Computed values

wet chemical oxidation of the Si-Si bond of Si(SiH3)2(OH)-SiH3 (Si cluster model) with aqueous Br2, 3 additional explicit water molecules, 1 M etchant, single-step oxidation; ωB97M-V/SMD//B3LYP-D4 (remark: this method missed its lab check); Gibbs energy of the transition state relative to the separated reactants (2 Si-Br bonds form, Si-Si breaks and Br-Br breaks, 25 °C): 79.9 kJ/mol; Gibbs energy of the product complex relative to the separated reactants (25 °C): -317.5 kJ/mol
an O vacancy near the interface of amorphous HfO2 on amorphous InGaZn4O7, 1.8 Å into the amorphous InGaZn4O7 from interface 1, total charge +1, reaction: H in the O vacancy → the vacancy + H on a nearby anion; HSE06 + transition-state theory with a kT/h prefactor (remark: one path at one site in one model; more than one step, with one saddle converged; the products have a lower arrangement; not checked against measurements); log10 of the zero-point-corrected reverse rate per second (at 125 °C): 2.7; log10 of the zero-point-corrected reverse rate per second (at 400 °C): 7.1